Mg8Rh2Au in P-1, neutral Mg vacancy (next to 1 Au, 6 Mg and 3 Rh), 33-atom cell, from the pure elements / PET-OMat-S (machine-learned potential) / energy of formation: 0.95 eV
BaAl4O7 in C2/c, neutral O vacancy (site 3 of 4), 48-atom cell, from the pure elements / r2SCAN+D3(BJ) / energy of formation: 6.42 eV
HgTeSe2 in C2/m, neutral Te vacancy, 36-atom cell, from the pure elements / MS0 (remark: doubtful: it includes the strain energy of another functional's geometry) / energy of formation: 0.92 eV
Pt5S4Se6 in P3m1, neutral Se-on-Pt antisite (site 2 of 5), 60-atom cell, from the pure elements / rVV10 / energy of formation: 1.66 eV